* LaRh2As2 in P4/nmm: PET-OMat-S (machine-learned potential) mean atomic volume 18.9 Å³ per atom